## InGaZnO₄ (amorphous, low density, 4.75 g/cm³), O atom (bonded to 2 In and 2 Zn; 3.02 Å from the defect) at an O vacancy holding one H (charge +1; as H on metal; the missing O was bonded to 2 In, 1 Ga and 1 Zn; nearest metals Ga at 2.0 Å, In at 2.0 Å, In at 2.5 Å, Zn at 2.8 Å and Zn at 3.5 Å)
r2SCAN results
remark: not checked against measurements; a learned potential made the glass; without the cell's charged background, about 0.2 eV higher per unit of positive charge; with the core hole its sign may differ
initial-state O 1s binding-energy shift (relative to its element's mean in the defect-free film): 0.53 eV
initial-state O 1s binding-energy shift (relative to the same atom without the defect): 0.35 eV